First-principles data

Task: estimate the r2SCAN molecular dynamics result for the recoil ejection of Cl from the surface of (100)-oriented Si (2×1 reconstruction, starting termination of one H per dimer atom, subsequent HCl uptake of 3.4 nm⁻²) (1.18 nm² slab at 0 K, outermost Cl with 1 bond to substrate Si, launched at 4.685 eV along the outward normal, single run).
Answer: m(Cl) within the atomic spheres at t = 10.31 fs 0.00 μ_B, m(Cl) within the atomic spheres at t = 22.53 fs 0.00 μ_B, m(Cl) within the atomic spheres at t = 37.93 fs 0.00 μ_B, m(Cl) within the atomic spheres at t = 59.93 fs 0.00 μ_B and m(Cl) within the atomic spheres at t = 136.93 fs 0.07 μ_B

Q: What does r2SCAN molecular dynamics give for the recoil ejection of Cl from the surface of Ge(111), with one Cl on each top Ge atom (kick along the outward normal to the Cl atom, which has 1 Cl-Ge bond to the surface and is outermost, 1.25 nm² cell at 0 K, one trajectory after a recoil of 3.943 eV)?
A: The m(Cl) within the atomic spheres at t = 13.38 fs is 0.00 μ_B, the m(Cl) within the atomic spheres at t = 25.88 fs is 0.00 μ_B, the m(Cl) within the atomic spheres at t = 45.57 fs is 0.00 μ_B, the m(Cl) within the atomic spheres at t = 71.47 fs is 0.46 μ_B and the m(Cl) within the atomic spheres at t = 102.73 fs is 0.51 μ_B.

Q: What does r2SCAN molecular dynamics give for the recoil ejection of Cl from the surface of chlorinated monoclinic HfO2(-111), with 2.3 terminal Cl and 6.9 bridging Cl per nm² (kick 25° from the outward normal at a random open azimuth to the Cl atom, which has 1 Cl-Hf bond to the surface and is outermost, 1.31 nm² cell at 0 K, one trajectory after a recoil of 6.091 eV) (remark: the fragment may still share charge with the slab where its flight was stopped)?
A: The m(Cl) within the atomic spheres at t = 10.93 fs is 0.00 μ_B, the m(Cl) within the atomic spheres at t = 21.52 fs is 0.00 μ_B, the m(Cl) within the atomic spheres at t = 35.42 fs is 0.00 μ_B, the m(Cl) within the atomic spheres at t = 48.72 fs is 0.00 μ_B, the m(Cl) within the atomic spheres at t = 65.76 fs is 0.00 μ_B and the m(Cl) within the atomic spheres at t = 83.97 fs is 0.26 μ_B.